Simulation summary

orthorhombic Al2Se2S [Imm2] by DFT-r2SCAN → high-frequency dielectric constant ε_∞ (r2SCAN) 4.97
monoclinic Sr4SeS3 [C2/m] by DFT-r2SCAN → high-frequency dielectric constant ε_∞ (r2SCAN) 4.38